First-principles data

BaPd2In2 in I4/mmm, No. 139 by DFT-r2SCAN -> ε2^inter(3 eV) 6.5, ε2^inter(5 eV) 4.4
Ca2HfPt4Si3 in P-4m2, No. 115 by DFT-r2SCAN -> ε2^inter(3 eV) 12, ε2^inter(5 eV) 8.2
Sc5TiRu6 in Cmmm, No. 65 by DFT-r2SCAN -> ε2^inter(3 eV) 16, ε2^inter(5 eV) 15
Pd2AuTe4 in C2/m, No. 12 by r2SCAN+rVV10 -> ε2^inter(0.5 eV) 97, ε2^inter(0.75 eV) 58, ε2^inter(1 eV) 41, ε2^inter(1.25 eV) 40, ε2^inter(1.5 eV) 30, ε2^inter(2 eV) 15
LaCoSiN in P4/nmm by DFT-r2SCAN -> ε2^inter(3 eV) 11, ε2^inter(5 eV) 5.7
La4BiSb2N2 in C2/m, No. 12 by r2SCAN+rVV10 -> ε2^inter(3 eV) 11, ε2^inter(5 eV) 8.2
Ti5RhPt2 in P-4m2 by DFT-r2SCAN -> ε2^inter(3 eV) 19, ε2^inter(5 eV) 11
La4CuGa3 in P4/mmm, No. 123 by DFT-r2SCAN -> ε2^inter(3 eV) 9.5, ε2^inter(5 eV) 7.4
Ca4YIn5 in P4/mmm, No. 123 by DFT-r2SCAN -> ε2^inter(3 eV) 8.7, ε2^inter(5 eV) 5.2
Pd9PtSb2 in P4/mmm, No. 123 by DFT-r2SCAN -> ε2^inter(3 eV) 12, ε2^inter(5 eV) 5.9
PtAg6 in R-3m, No. 166 by DFT-r2SCAN -> ε2^inter(0.5 eV) 113, ε2^inter(0.75 eV) 31, ε2^inter(1 eV) 13, ε2^inter(1.25 eV) 7.9, ε2^inter(1.5 eV) 7.4, ε2^inter(2 eV) 8.3
Ba3Pt2Sn4 in C2/m, No. 12 by DFT-r2SCAN -> ε2^inter(0.5 eV) 37, ε2^inter(0.75 eV) 32, ε2^inter(1 eV) 28, ε2^inter(1.25 eV) 18, ε2^inter(1.5 eV) 14, ε2^inter(2 eV) 13
NbSe4 in P4/mcc, No. 124 by DFT-r2SCAN -> ε2^inter(0.5 eV) 13, ε2^inter(0.75 eV) 2.8, ε2^inter(1 eV) 1.3, ε2^inter(1.25 eV) 3.0, ε2^inter(1.5 eV) 11, ε2^inter(2 eV) 10
LaPtAl5 in P4/mmm by DFT-r2SCAN -> ε2^inter(0.5 eV) 27, ε2^inter(0.75 eV) 21, ε2^inter(1 eV) 24, ε2^inter(1.25 eV) 24, ε2^inter(1.5 eV) 18, ε2^inter(2 eV) 18
Zr2MnOs3 in R-3m, No. 166 by DFT-r2SCAN -> ε2^inter(3 eV) 19, ε2^inter(5 eV) 12
AuAlSe2 in P2_1/m, No. 11 by r2SCAN+rVV10 -> ε2^inter(3 eV) 2.5, ε2^inter(5 eV) 8.4
CuAg4Au4 in I4/mmm by DFT-r2SCAN -> ε2^inter(3 eV) 5.5, ε2^inter(5 eV) 4.3
Au2PtIn in I-4m2, No. 119 by DFT-r2SCAN -> ε2^inter(0.5 eV) 39, ε2^inter(0.75 eV) 33, ε2^inter(1 eV) 18, ε2^inter(1.25 eV) 13, ε2^inter(1.5 eV) 11, ε2^inter(2 eV) 13
HfPd8Al2 in Immm, No. 71 by DFT-r2SCAN -> ε2^inter(3 eV) 16, ε2^inter(5 eV) 6.7
Sr3Al3Si2 in Cmcm, No. 63 by DFT-r2SCAN -> ε2^inter(0.5 eV) 14, ε2^inter(0.75 eV) 21, ε2^inter(1 eV) 23, ε2^inter(1.25 eV) 17, ε2^inter(1.5 eV) 14, ε2^inter(2 eV) 14
BaPd8P2 in C2/m by DFT-r2SCAN -> ε2^inter(3 eV) 12, ε2^inter(5 eV) 4.5
YPt2ZnGa2 in P-3m1, No. 164 by DFT-r2SCAN -> ε2^inter(3 eV) 9.4, ε2^inter(5 eV) 7.4
La6CoIn2 in C2/m, No. 12 by DFT-r2SCAN -> ε2^inter(0.5 eV) 62, ε2^inter(0.75 eV) 41, ε2^inter(1 eV) 37, ε2^inter(1.25 eV) 33, ε2^inter(1.5 eV) 29, ε2^inter(2 eV) 19
Sr2Ag3In4Sn in P-4m2, No. 115 by DFT-r2SCAN -> ε2^inter(0.5 eV) 72, ε2^inter(0.75 eV) 48, ε2^inter(1 eV) 21, ε2^inter(1.25 eV) 13, ε2^inter(1.5 eV) 17, ε2^inter(2 eV) 18
SrNi2Sb2 in I4/mmm, No. 139 by DFT-r2SCAN -> ε2^inter(3 eV) 8.7, ε2^inter(5 eV) 6.5
CaY2Se3 in Immm by DFT-r2SCAN -> ε2^inter(0.5 eV) 12, ε2^inter(0.75 eV) 23, ε2^inter(1 eV) 6.2, ε2^inter(1.25 eV) 2.7, ε2^inter(1.5 eV) 1.7, ε2^inter(2 eV) 1.2
Ti2MnNiPt2Al2 in P-4m2 by DFT-r2SCAN -> ε2^inter(0.5 eV) 36, ε2^inter(0.75 eV) 23, ε2^inter(1 eV) 17, ε2^inter(1.25 eV) 14, ε2^inter(1.5 eV) 15, ε2^inter(2 eV) 21
Ca5Ni6Ge6 in Im-3m, No. 229 by DFT-r2SCAN -> ε2^inter(3 eV) 8.3, ε2^inter(5 eV) 7.1
Ba2CaGa2 in R-3m, No. 166 by DFT-r2SCAN -> ε2^inter(3 eV) 11, ε2^inter(5 eV) 3.0
Co2NiGa8 in Cmmm, No. 65 by DFT-r2SCAN -> ε2^inter(0.5 eV) 84, ε2^inter(0.75 eV) 62, ε2^inter(1 eV) 38, ε2^inter(1.25 eV) 22, ε2^inter(1.5 eV) 19, ε2^inter(2 eV) 14
Sc4AgS2 in Cmcm, No. 63 by DFT-r2SCAN -> ε2^inter(3 eV) 7.1, ε2^inter(5 eV) 6.2
BaRhPtGe2 in I-4m2, No. 119 by DFT-r2SCAN -> ε2^inter(3 eV) 10, ε2^inter(5 eV) 5.9